{"compound": "amorphous-phase Ga₂O₃", "system": "Ga atom (neighbours O at 1.86, 1.93, 1.95, 1.96 and 2.00 Å; nearest metal Ga at 2.81 Å; 2.33 Å from the defect) at interstitial H (charge +1; as a hydroxyl; nearest metals Ga at 2.3 Å, Ga at 2.3 Å, Ga at 2.8 Å, Ga at 2.8 Å and Ga at 3.2 Å)", "method": "HSE06 ΔSCF on r2SCAN geometries", "remark": "not checked against measurements; a learned potential made the glass; without the cell's charged background, about 0.2 eV higher per unit of positive charge", "XPS chemical shift ΔEb of the Ga 2p level relative to its mean in the defect-free film [eV]": 0.58}
{"compound": "gallium(III) phosphide", "system": "Asᵢ", "method": "r2SCAN", "remark": "the spin is unsure; a lower state may be missing", "unpaired electron count at charge +3": 0.0, "unpaired electron count at charge 0": 1, "unpaired electron count at charge -1": 0.0, "unpaired electron count at charge -3": 0.0, "As site-projected magnetic moment inside the PAW augmentation sphere, defect charge 0 [Bohr magnetons]": 0.19}
{"compound": "substitution step from [SiO(OH)₃]⁻ to [Si(C₃H₄O₃)(OH)₃]⁻ in water (C₃H₆O₃ consumed, H₂O released)", "system": "ligand, in any protonation state: L-lactate", "method": "DLPNO-CCSD(T)/CBS//B3LYP-D4 plus ωB97M-V/SMD solvation with no outer waters", "remark": "not checked against measurements, and ωB97M-V/SMD's mean absolute error on binding constants is 8.1 log units", "log10 equilibrium constant (25 °C)": 10.0}
{"compound": "cross-layer V_S–P_S complex in freestanding single-layer 2H-WS₂", "method": "rev-vdW-DF2", "remark": "such values missed their lab check", "E(+1/0) - E_VBM [eV]": -0.20, "donor ionization energy (+1/0) [eV]": 2.07, "defect level ε(+1/0) with respect to the vacuum level [eV]": -6.13, "acceptor ionization energy (0/-1) [eV]": 0.69, "E_CBM - E(0/-1) [eV]": 1.18, "defect level ε(0/-1) with respect to the vacuum level [eV]": -5.24}
{"compound": "splitting of AlH(CH₃)Br* into AlHBr* + CH₃* on the mixed aluminum/scandium-terminated Al₃Sc(111) surface", "method": "harmonic transition-state theory on optB88-vdW//rev-vdW-DF2", "remark": "the same calculation in rev-vdW-DF2 missed its lab check on barriers", "log₁₀ of the forward rate constant kf (s⁻¹) at 200 °C": 4.0, "log₁₀ of the forward rate constant kf (s⁻¹) at 300 °C": 5.4, "log₁₀ of the forward rate constant kf (s⁻¹) at 400 °C": 6.4, "log10(k_rev/s⁻¹) at 300 °C, per site at unit coverages": 7.5, "log10 of the probability of reaction per surface impingement from the gas at 300 °C": 0.0}
{"compound": "amorphous multicomponent oxide with In, Ga and Zn cations in a mole ratio of 1:2:1", "system": "O atom (bonded to 2 In and 1 Ga; 3.38 Å from the defect) at interstitial H (charge -1; as a hydroxyl; nearest metals Ga at 2.5 Å, Ga at 2.6 Å, Ga at 2.9 Å, Ga at 3.0 Å and Zn at 3.2 Å)", "method": "r2SCAN", "remark": "such values missed their lab check; a learned potential made the glass; metals trap two of the electrons, and in HSE06 such forms are almost never as stable as charge +1", "NQCC C_Q for ¹⁷O [MHz]": 5.07, "asymmetry parameter of the nuclear quadrupole interaction": 0.77}
{"compound": "CH₃CH(CH₃)OH adsorbed on Rh(111) with a precoverage of 9.9 CO nm⁻²", "system": "supercell area of 1.01 nm²", "method": "rev-vdW-DF2", "net atoms-in-molecules (AIM) charge of the adsorbate [e]": 0.17, "Δφ on adsorption [eV]": -0.95, "highest adsorbate normal-mode frequency (harmonic approximation) [cm^-1]": 3530}
{"compound": "Si(110) whose top-layer Si atoms each carry one H", "system": "etch step I(g) → I (on its neighbour Si), with the surface's Si-Si parted (the first reaction of I• near the Si-Si chain bond of (*Si)(*SiH)2SiI), 1.25 nm² supercell", "method": "rev-vdW-DF2//r2SCAN+rVV10", "remark": "r2SCAN+rVV10 missed its lab check on barriers; a barrierless path may exist; another bond may react more easily; semilocal DFT tends to lower or remove radicals' barriers; without the halogen atom's spin-orbit coupling", "transition state energy with respect to the separated reactants [eV]": -0.36}
{"compound": "rutile stannic oxide", "space_group": "P4₂/mnm", "system": "Asᵢ, ground-state configuration along the migration path", "method": "PBEsol", "remark": "depends on the cell's size; a rival form or path lies close; not checked against measurements", "relaxation volume (charge state +3, electron reservoir at the VBM) [Å³]": 16.9, "relaxation volume at charge +3, Fermi level at the bottom of the conduction band [Å³]": 42.7}
{"compound": "Si₀.₅Ge₀.₅(100)-(2×1) with the single dangling bond of every dimer atom passivated by H", "system": "band of the rock of CH3 bonded to Si (the highest in wavenumber of 3 such; 3 modes per cell) at the reacting site after the step Si-H* + SiMe3(NMe2) → Si-SiMe3* + HNMe2, 1.2 nm² surface cell", "method": "rev-vdW-DF2", "remark": "one random arrangement of the alloy; the product may have lower forms", "harmonic freq. (intensity-weighted avg.) [cm^-1]": 828}
{"compound": "H₃PO₄-promoted aqueous hydrolysis of the Si–H bond in a SiH(SiH₃)₂-H cluster representing silicon", "system": "adduct-free direct pathway, 1 M etchant, 3 added explicit waters", "method": "ωB97M-V/SMD//B3LYP-D4", "remark": "this method missed its lab check", "relative Gibbs energy of the pre-reactive complex (25 °C, separated reactants as zero) [kJ mol⁻¹]": 26.1, "ΔGTS relative to the free reactants at 25 °C (Si–O formed, Si–H broken, 4 H transferred) [kJ mol⁻¹]": 133.8, "ΔG(separated reactants → product complex) at 25 °C [kJ mol⁻¹]": -14.9}
{"compound": "bare molybdenum(110)", "system": "reaction MoO2Cl2 → MoO2Cl* + Cl* at a full inhibitor layer of acetylacetone (enol) (bound by Hacac → C5H7O2* + ½ H2; 3.3 per nm²), lateral cell area 1.54 nm², under 10 Pa of gas", "method": "transition-state theory on r2SCAN+rVV10", "remark": "not checked against measurements; an unconfirmed saddle; the adsorbed precursor is ionized, so this holds only at about one per cell; with estimated vibrations", "log10 of the first-order pre-exponential factor for reaction of the adsorbed species in s⁻¹ at 400 °C": 11.5, "log k (base 10, k in s⁻¹) for the surface reaction from the adsorbed state at 400 °C": 2.1}
{"compound": "pair of neutral Br and Ba atoms in vacuum", "system": "lowest state found, referenced to the free atoms", "method": "scalar-relativistic MP2", "remark": "not checked against measurements", "two-body interaction energy at 1.8 Å separation [eV]": 12.01, "two-body interaction energy at 2 Å separation [eV]": 3.721, "two-body interaction energy at 2.2 Å separation [eV]": -0.612, "two-body interaction energy at 2.4 Å separation [eV]": -2.784}
{"compound": "gas-phase DEA reaction NbOF₃ + e⁻ → NbOF₂⁻ + F", "method": "PBE0-D3(BJ)//ωB97X-D3(BJ)", "remark": "not checked against measurements", "0 K thermochemical threshold energy [eV]": 4.68}
{"compound": "clean (0001) surface of ruthenium", "system": "surface Ru atom (bonded to 9 Ru, and to O and C of the adsorbate; level with the adsorbate-free surface's top heavy atom; one of 2 alike) beside the adsorbed product of the step W(CO)5* → W(CO)4* + CO* (earlier: W(CO)6 dissociates at its bond to CO), adsorbed at an areal density of 0.99/nm²", "method": "r2SCAN ΔSCF on r2SCAN+rVV10 geometries", "remark": "its lab check passed, but had no case like this; the product may have lower forms", "Ru 3d5/2 BE (vs. EF, one-point calibration to experiment) [eV]": 279.80, "Ru 3d5/2 CLS relative to the substrate component [eV]": -0.19, "initial-state contribution to the Ru 3d5/2 core-level shift relative to the substrate peak [eV]": -0.14, "final-state contribution to the Ru 3d5/2 core-level shift relative to the substrate peak [eV]": -0.05}
{"compound": "wurtzite BeO", "space_group": "P63mc", "system": "Co on Be's site, with the pure elements as reservoirs", "method": "r2SCAN with HSE06 band edges", "remark": "not checked against measurements", "defect formation energy E^f for a mid-gap Fermi level [eV]": 4.92, "favored charge state for the Fermi level at the gap center [e]": 0.00}
{"compound": "surface reaction IrH(CO)₃* + H* ⟶ Ir(CO)₃* + H₂* on the Al/Ir-terminated IrAl(110) slab", "method": "harmonic transition-state theory on optB88-vdW//rev-vdW-DF2", "remark": "the same calculation in rev-vdW-DF2 missed its lab check on barriers; only an estimate, as no saddle converged", "log10 of the forward rate constant in s⁻¹ at 200 °C, per site at unit coverages": -0.1, "log10 of the forward rate constant in s⁻¹ at 300 °C, per site at unit coverages": 2.1, "log10 of the forward rate constant in s⁻¹ at 400 °C, per site at unit coverages": 3.7, "log10(k_rev/s⁻¹) at 300 °C, per site at unit coverages": 4.6}
{"compound": "an O vacancy near the interface of HfO2/SiO2 on Si(001)", "system": "2.2 Å into the amorphous SiO2 from interface 1, the upper (001) face of Si against SiO2, at a site bonded to 2 Si", "method": "HSE06", "remark": "one site in one model; not converged with the cell's size; this method missed its lab check", "effective U for charge state +1 [eV]": -0.08}
{"compound": "titanium mononitride", "space_group": "Fm3̄m", "system": "silver diffusing by the vacancy mechanism, substitutional on the Ti site, paired with V_Ti", "method": "HSE06 on r2SCAN geometries", "remark": "not checked against measurements; a hybrid on so coarse a k-mesh is unreliable in a metal; activation energies built on it missed their lab check", "activation energy for migration in three dimensions [eV]": 3.29}
{"compound": "bare a-InGaZnO₄ surface", "system": "Cl atom (bonded to Si, and to Zn of the surface) of intact adsorbed SiH2Cl2, adsorbed at an areal density of 0.86/nm²", "method": "r2SCAN ΔSCF on r2SCAN+rVV10 geometries", "remark": "not checked against measurements; one small patch, and a learned potential made the glass; at best metastable, as a reacted form is lower", "ΔEB(Cl 2p3/2) relative to Si-bonded Cl in SiH₂Cl₂ gas [eV]": 0.38, "initial-state component of the Cl 2p3/2 binding energy shift with respect to Cl bound to Si in gaseous SiH₂Cl₂ [eV]": 1.88, "final-state contribution to the Cl 2p3/2 core-level shift relative to Cl bonded to Si in gas-phase SiH₂Cl₂ [eV]": -1.50}
{"compound": "magnesia", "system": "P_O, charge-neutral, 1 unpaired spin", "method": "HSE06", "on-site IFC of P (softest axis) [eV/Å²]": 17.7, "on-site force constant of P along the intermediate principal axis [eV/Å²]": 21.7, "on-site force constant of P along the stiffest direction [eV/Å²]": 21.7}
{"compound": "gaseous BS", "system": "name: boron monosulfide", "method": "ωB97M-V//ωB97X-D3(BJ)", "electron affinity (adiabatic) [eV]": 2.41}
{"compound": "shorted ferroelectric capacitor with P4mm BaTiO₃(001) meeting the terminal Ni plane of NiAl(001) at both interfaces", "system": "thickness 17 cation planes, terminated by BaO, NiAl in the CsCl structure strained to match the ferroelectric, abrupt junctions, single-domain state", "method": "r2SCAN+rVV10", "remark": "not checked against measurements", "zero-field P⊥ of the film-center structure [μC cm⁻²]": 31.9, "dielectric displacement at the film centre [μC cm⁻²]": 31.6, "through-thickness strain in the middle of the film relative to bulk strained to the same in-plane lattice [%]": -0.2, "mean cation–anion relative polar displacement along the plane normal in the bulk [Å]": 0.14}
{"compound": "gaseous Zr(NMe2)(OH)", "system": "name: (dimethylamido)(hydroxo)zirconium", "method": "ωB97X-D3(BJ)", "remark": "a ground state's spin is unsure", "zirconium–nitrogen distance [Å]": 2.007, "zirconium–oxygen distance [Å]": 1.922, "N-Zr-O bond angle [degrees]": 127}
{"compound": "rutile TiO2 with 4 In for Ti and 2 O vacancies in 8 formula units", "system": "lowest arrangement found, stress-free, space group Imma, the ideal rutile cell's axes a ≤ b", "method": "LDA", "remark": "the same calculation in r2SCAN+rVV10 missed its lab check; the rutile cell is probably only metastable; undoped rutile TiO2 comes out much too soft", "soft-mode wavenumber along a [cm^-1]": 146, "soft-mode frequency ωs in the b direction [cm^-1]": 146, "soft-mode frequency along the c axis [cm^-1]": 88, "soft-mode share of the a-axis lattice permittivity": 0.18, "soft-mode fraction of the ionic dielectric tensor component ε_ion,bb": 0.18, "c-axis soft-mode contribution normalized to the c-axis ionic dielectric constant": 0.20}
{"compound": "SiF3N(CH3)2 adsorbed on Si-terminated NiSi2(111)", "method": "rev-vdW-DF2", "remark": "this method missed its lab check on binding energies", "harmonic Gibbs free energy of adsorption at 10 Pa and 200 °C [eV]": 0.79, "harmonic Gibbs free energy of adsorption at 10 Pa and 300 °C [eV]": 1.05, "harmonic Gibbs free energy of adsorption at 10 Pa and 400 °C [eV]": 1.30}
{"compound": "gas-phase dissociative ionization e⁻ + NiCl2(OMe2) → NiCl(OMe2)⁺ + Cl + 2 e⁻", "method": "r2SCAN-D4//ωB97X-D3(BJ)", "remark": "not checked against measurements", "0 K thermochemical threshold energy [eV]": 11.00}
{"compound": "H₂O* + I* → HI* + OH* on Ni(111)", "method": "harmonic transition-state theory on rev-vdW-DF2", "remark": "this method missed its lab check on barriers", "log10 of the forward rate constant in s⁻¹ at 200 °C, per site at unit coverages": -6.1, "log10 of the forward rate constant in s⁻¹ at 300 °C, per site at unit coverages": -3.0, "log10 of the forward rate constant in s⁻¹ at 400 °C, per site at unit coverages": -0.8, "log10(k_rev/s⁻¹) at 300 °C, per site at unit coverages": 10.2}
{"compound": "TaBr₂* + NH₂* formation from Ta(NH₂)Br₂* on the (101̄1) plane of ε-TaN with a terminating N layer", "method": "RPBE//rev-vdW-DF2", "remark": "this method puts whole depositions too far uphill", "reaction energy at infinite separation of the adsorbed species [eV]": -0.35}
{"compound": "non-crystalline Al₂O₃ carrying 7.2 OH per nm² of surface", "system": "C atom (in a molecule with no bond to the surface; bonded to H and 2 C; one of 2 alike) of intact adsorbed pyrrole, adsorbed at an areal density of 0.90/nm²", "method": "r2SCAN ΔSCF on r2SCAN+rVV10 geometries", "remark": "one small patch, and a learned potential made the glass; the surface is metastable, as it has a lower form; a bond of the surface opens", "C 1s XPS binding energy referred to the vacuum level of the surface before adsorption and calibrated to a single measured peak [eV]": 289.13}
{"compound": "amorphous In-Ga mixed oxide with a molar In-to-Ga ratio of 1:1", "system": "O atom (bonded to 3 Ga; 2.20 Å from the defect) at interstitial H (charge -1; as a hydroxyl; nearest metals In at 2.7 Å, In at 2.7 Å, Ga at 2.9 Å, In at 3.0 Å and In at 3.0 Å)", "method": "r2SCAN", "remark": "such values missed their lab check; a learned potential made the glass; metals trap two of the electrons, and in HSE06 such forms are almost never as stable as charge +1", "NQCC C_Q for ¹⁷O [MHz]": 4.26, "asymmetry parameter of the nuclear quadrupole interaction": 0.22}
{"compound": "antipolar o-Hf₀.₅Zr₀.₅O₂ (Pbca) with 6.25% La cation substitution compensated by 1.56% vacancies on the O sublattice", "system": "in-plane cell vectors of the polar phase's (111) plane scaled by +1% biaxial strain, own orientation of lowest energy, one special quasi-random Hf₁₅Zr₁₅La₂O₆₃ cell", "method": "LDA", "remark": "not checked against measurements", "short lattice constant of the pseudocubic cell [Å]": 5.021, "intermediate-length cell edge in the pseudocubic setting [Å]": 5.072, "longest edge of the pseudocubic cell [Å]": 5.239}